hybrid DFT (HSE06) predicts that the half-Heusler ZrIrAs (110) surface in F-43m (12.9 Å thick film) has a calculated direct band gap of 0.390 eV. hybrid DFT (HSE06) predicts that the HgZnSSe (010) surface in Pm (6.0 Å thick film) has a calculated direct band gap of 2.533 eV. hybrid DFT (HSE06) predicts that Sc substituting for Cr (12-fold site) in Cr in Pm-3n (1 in 32) has an electronic DOS in a window of about ±0.4 eV centered on the Fermi energy of 0.553 states/eV per atom. hybrid DFT (HSE06) gives the (11-20) surface of cadmium mercury zinc telluride CdHgZn3Te5 in R3m (4.4 Å thick film) a VBM depth below vacuum of 5.8 eV. DFT (r2SCAN) gives a neutral Ta vacancy (next to 7 Pt, 1 Rh and 4 Ta) in Ta6RhPt5 in Immm (36-atom cell, from the pure elements) a formation enthalpy of 2.4 eV. DFT (PBEsol) gives the Mg5Se4Te (100) surface in I-4m2 (6.4 Å thick film) a conduction band minimum below the vacuum level of 3.4 eV. DFT (PBEsol) predicts that the intermetallic Ag2CuIn4 (001) surface in C2/m (10.5 Å thick film) has a calculated Eg of 0.0 eV. mBEEF gives the (11-20) surface of hafnium aluminum nitride Hf6AlN in R-3 (8.3 Å thick film) a workfunction of 3.6 eV. r2SCAN+rVV10 predicts that intermetallic NbPd2 in I4/mmm has a calculated Eg of 0.0 eV. SevenNet-0 (machine-learned potential) predicts that Ga substituting for In (site 1 of 4) in In2SeS in P63mc (1 in 24) (remark: doubtful: it includes the strain energy of another functional's geometry) has a ΔE_sub of -0.1 eV. DFT (PBEsol) predicts that GaAlSTe2 in Cc has a heat of formation of -0.5 eV atom⁻¹. DFT (PBEsol) predicts that bromine incorporated on the sulfur sublattice (Br_S) (4-fold site) in barium cobalt sulfide BaCo2S3 in Cmcm (1 out of 12) has an electronic DOS in a window of about ±0.4 eV centered on the Fermi energy of 0.781 states/eV per atom, a DOS spin polarization near EF of -2.25 %, a cell spin magnetic moment of 8.96 Bohr magnetons and a largest single-site spin moment (m_max) of 1.243 Bohr magnetons.